DFT results

BaAlGe in P-6m2, neutral H interstitial, 24-atom cell by TPSS => density of states within about 0.4 eV of the Fermi energy 0.438 states/eV per atom